First-principles data

compound  space group  method  remark  theoretical band-gap energy [eV]
NaSrDyWO6  F-43m, no. 216  HSE06  4f levels left out  3.96